Computed values

[PBEsol+DMFT] orthorhombic LaHf2CoIr in Cmcm, #63: largest local d moment surviving at long times in the paramagnet = 0.081 Bohr magnetons, maximum instantaneous local moment of a d shell = 1.435 Bohr magnetons, quasiparticle mass enhancement 1/Z = 1.054
[PBEsol] tetragonal MoPt3 in I4/mmm, #139: electronic DOS in a window of about ±0.2 eV centered on the Fermi energy = 0.769 states/eV per atom, average v_F = 4.315 10⁵ m/s
[HSE06] InGaAl2N4 in I-42m, +2.4% biaxial strain in the (001) plane: calculated electronic band gap = 3.06 eV
[LDA] cubic MgHfIrIn in F-43m, #216: calculated E_g^dir = 1.246 eV